At the r2SCAN+rVV10 level, a shorted capacitor of wurtzite ZnO (0001) between N-ended WN(0001) electrodes (8 cation planes thick, NiAs-type WN strained to fit the film, abrupt single-domain model, at the interface that the polarization points toward) (remark: not checked against measurements; an electrode reconstructed) shows an areal density of contacts between zinc in the film and nitrogen in the electrode of 11.1 per nm², a minimum Zn(film)–N(electrode) interatomic distance d_min of 2.06 Å, an avg. contact length, film Zn to electrode N of 2.07 Å, an areal density of contacts between zinc in the film and tungsten in the electrode of 11.1 per nm², a minimum Zn(film)–W(electrode) interatomic distance d_min of 3.26 Å and an avg. contact length, film Zn to electrode W of 3.30 Å.